First-principles data

Compound  Space group  Case  Method  Remark  Result
BaSe<sub>3</sub>  Cmcm, no. 63  -  PET-OMat-S+D3(BJ) (machine-learned potential)  -  Debye temperature from elastic constants 131.8 K
SrCO<sub>3</sub>  R3m, no. 160  +1.5% uniaxial strain along [0001], other dimensions held  BEEF-vdW  -  theoretical minimum direct band gap 4.662 eV
CaMgAu<sub>2</sub>Sn  I-4m2, no. 119  -  HISS  -  density of states within about 0.2 eV of the Fermi energy 0.451 states/eV per atom
ZrV<sub>3</sub>  Fm-3m, no. 225  -  PET-MAD-S 1.6 (machine-learned potential)  without LO-TO splitting  highest phonon wavenumber at q = 0 (without LO–TO splitting) 217 cm⁻¹